CH<sub>3</sub>CH<sub>2</sub>I(ads) on PhEt/Mo(110) (PhEt coverage 1.7 nm⁻²) (1.75 nm² cell, PhEt: ethylbenzene) was studied in rev-vdW-DF2 (remark: the search may have missed a lower arrangement of the layer), where its shortest bond from adsorbate I to surface Mo equals 2.80 Å, its C-H bond length within the adsorbate equals 1.10 Å, its C-C bond length within the adsorbate equals 1.50 Å and its C-I bond length within the adsorbate equals 2.34 Å.